Simulation summary

| Compound | Case | Theory | Remark | Result |
|---|---|---|---|---|
| diamond cubic elemental silicon | point defect Fe_i, charge +1, spin 3/2, about C3v symmetry, nucleus: Si with 4 Si at 2.35 to 2.36 Å, 4.53 Å from the atom with the most spin, mean of 3 alike | DD-PBE0 on HSE06 geometries | the isotropic part lacks core polarization | ²⁹Si a_iso -2.35 MHz; A_dip(²⁹Si) (A∥ = A_iso + 2A_dip) -0.38 MHz |
| low-density non-crystalline InGaZnO4 (mass density 4.75 g/cm³) | O atom (bonded to 1 In, 1 Ga and 1 Zn; 2.86 Å from the defect) at interstitial H (charge -1; as H on metal; nearest metals Ga at 1.6 Å, In at 2.2 Å, Zn at 3.5 Å, Zn at 3.8 Å and In at 4.0 Å) | HSE06 on r2SCAN geometries | such values missed their lab check; a learned potential made the glass; usually not the lowest form at this charge | ¹⁷O quadrupole coupling constant (C_Q) 5.21 MHz |
| the reaction Ru(CH2CHCHCH2)(PhEt)(g) + 12 (CH3)2NNH2(g) → Ru(s) + 12 CH3NCH2(g) + 12 HCN(g) + 20 H2(g) | PhEt: ethylbenzene | optB88-vdW//rev-vdW-DF2 | this method missed its lab check, putting depositions too far uphill | ΔE_elec of reaction 20.19 eV; reaction free energy at 200 °C with each gas at 1 bar -7.21 eV; reaction free energy at 300 °C with each gas at 1 bar -11.71 eV; reaction free energy at 400 °C with each gas at 1 bar -16.27 eV |
| wurtzite Al0.67Sc0.33N with Ca on 8.33% of the cation sites and Si on 8.33% of the cation sites | stress-free, one quasi-random Al24Sc16Si4Ca4N48 cell, single domain | r2SCAN+rVV10 | not checked against measurements | stiffness matrix element C11 274 GPa; stiffness matrix element C12 143 GPa; stiffness matrix element C13 126 GPa; stiffness matrix element C33 192 GPa; stiffness matrix element C44 91 GPa |
| gaseous Te(hmds)2 | hmds: bis(trimethylsilyl)amido | PBE0-D3(BJ) | - | molecular dipole 0.22 D; highest occupied molecular orbital eigenvalue, ε_HOMO -5.45 eV; calculated HOMO/LUMO gap, ΔE_H-L 4.76 eV; ZPVE 1204.0 kJ mol⁻¹; S° at T = 298 K 843 J/(mol K); calculated harmonic wavenumber of the strongest IR absorption band 866 cm^-1 |
| half-monolayer (2×1) phase of O in triply coordinated sites on Mo(110) | C atom (bonded to 3 H and C; one of 4 alike) of intact adsorbed SiH3(NiPr2), at a coverage of 0.89/nm² | r2SCAN ΔSCF on r2SCAN+rVV10 geometries | not checked against measurements; at best metastable, as a reacted form is lower; the hole is probably overscreened in this small cell | binding-energy shift ΔE_B of the C 1s level from that of C bound to 3 H and one C in gaseous SiH3(NiPr2) after addition of the adsorbate-free surface's work function φ -0.71 eV; C 1s final-state shift vs. C bonded to 3 H and one C in gas-phase SiH3(NiPr2) after addition of the adsorbate-free substrate's work function -1.49 eV |
| wurtzite gallium(III) nitride | point defect N_i, charge +2, spin 1/2, about C1 symmetry, nucleus: N with 1 N at 1.18 Å and 2 Ga at 2.12 to 2.17 Å, part of the defect and with the most spin | PBEsol on HSE06 geometries | - | isotropic hyperfine parameter A_iso of ¹⁴N 9.47 MHz; ¹⁴N anisotropic hyperfine constant b (A∥ = a + 2b) 27.3 MHz; C_Q(¹⁴N) 4.32 MHz; atomic spin population (Voronoi partitioning) 0.506 electrons |
| bare TiN(100) versus amorphous SiO2 with 4.1 OH per nm² | initial uptake of trimethylgallium with no inhibitor, under 10 Pa of precursor | transition-state theory on r2SCAN+rVV10 (no better than guessing on published processes) | this method missed its lab check on sticking probabilities; first steps on ideal surfaces, not a film's selectivity; one patch of a glass that a learned potential made; the limits are for a further step that takes 1 s or no time; the slab has a lower form; this approach missed its lab check on selectivity; uptake on TiN(100) may be too high | lower limit of log10 of the uptake rate on TiN(100) over that on SiO2 at 150 °C -7.8; lower limit of log10 of the uptake rate on TiN(100) over that on SiO2 at 250 °C -7.2; lower limit of log10 of the uptake rate on TiN(100) over that on SiO2 at 350 °C -6.2; upper-bound log10 uptake-rate ratio TiN(100)/SiO2 at 150 °C 0.4; upper-bound log10 uptake-rate ratio TiN(100)/SiO2 at 250 °C -2.6; upper-bound log10 uptake-rate ratio TiN(100)/SiO2 at 350 °C -2.3 |